Simulation summary

Calculations on ordered Sc0.5Ga0.5N [P3m1, no. 156] (-4.5% uniaxial strain along [1-100]) with DFT-LDA yield a cell volume per atom of 12.3 Å3/atom.